Calculated properties

* AsLa4PSe2 in C2: r2SCAN+SOC (remark: doubtful: it includes the strain energy of another functional's geometry) energy relative to the composition-weighted average of La2AsSe and La2PSe in their C2/c forms 1.727 meV atom⁻¹